First-principles data

Crystal, Space group, Case, Theory, Remark, Result
Sn2Co4CuMn, P4/mmm, 1 + 1 superlattice, r²SCAN, doubtful: it relaxed to a cell whose proportions differ from the given one's by over 8%, single-crystal elastic constant C13 125.1 GPa; single-crystal elastic constant C33 195.9 GPa; single-crystal elastic constant C44 118.8 GPa; largest local spin magnetic moment μ_spin 3.549 μ_B; Voigt-Reuss-Hill Poisson ratio ν_VRH 0.282; longitudinal sound speed in the polycrystalline material 5.185 km s⁻¹
GaFeMn2, P4/mmm, -, GGA-PBEsol, -, single-crystal elastic constant C13 174.8 GPa; single-crystal elastic constant C33 206.1 GPa; single-crystal elastic constant C44 174.0 GPa; largest local spin magnetic moment μ_spin 1.908 μ_B; Voigt-Reuss-Hill Poisson ratio ν_VRH 0.313; longitudinal sound speed in the polycrystalline material 5.917 km s⁻¹
Pt2FeMo, P4/mmm, -, r²SCAN, -, single-crystal elastic constant C13 169.6 GPa; single-crystal elastic constant C33 387.2 GPa; single-crystal elastic constant C44 134.5 GPa; highest Γ-point phonon frequency of the simulation cell 252.5 1/cm; largest local spin magnetic moment μ_spin 3.291 μ_B; orbital magnetic moment of the most magnetic element 0.059 μ_B
SnCo2Cu, P4/mmm, -, r²SCAN, doubtful: it relaxed to a cell whose proportions differ from the given one's by over 8%, single-crystal elastic constant C13 90.73 GPa; single-crystal elastic constant C33 200.3 GPa; single-crystal elastic constant C44 79.58 GPa; highest Γ-point phonon frequency of the simulation cell 241.5 1/cm; largest local spin magnetic moment μ_spin 1.679 μ_B; Voigt-Reuss-Hill Poisson ratio ν_VRH 0.309
Al2InGd, P4/mmm, -, GGA-PBEsol, -, single-crystal elastic constant C13 35.46 GPa; single-crystal elastic constant C33 140.4 GPa; single-crystal elastic constant C44 51.59 GPa; highest Γ-point phonon frequency of the simulation cell 257.3 1/cm; largest local spin magnetic moment μ_spin 7.005 μ_B; Voigt-Reuss-Hill Poisson ratio ν_VRH 0.205
Cu3CoCd4, P4/mmm, -, LDA, -, single-crystal elastic constant C13 129.4 GPa; single-crystal elastic constant C33 136.5 GPa; single-crystal elastic constant C44 82.89 GPa; highest Γ-point phonon frequency of the simulation cell 209.4 1/cm; largest local spin magnetic moment μ_spin 0.547 μ_B; magnetocrystalline anisotropy energy (positive for an easy axis) 0.013 meV atom⁻¹
VHfTe4, P-3m1, 2 + 2 superlattice, rVV10, -, single-crystal elastic constant C13 17.78 GPa; single-crystal elastic constant C33 49.12 GPa; single-crystal elastic constant C44 15.51 GPa; largest local spin magnetic moment μ_spin 1.520 μ_B; Voigt-Reuss-Hill Poisson ratio ν_VRH 0.303
Ga2ZnIr4Fe, P4/mmm, -, LDA, -, single-crystal elastic constant C13 217.9 GPa; single-crystal elastic constant C33 373.7 GPa; single-crystal elastic constant C44 129.0 GPa; largest local spin magnetic moment μ_spin 3.049 μ_B; orbital magnetic moment of the most magnetic element 0.058 μ_B; Voigt-Reuss-Hill Poisson ratio ν_VRH 0.329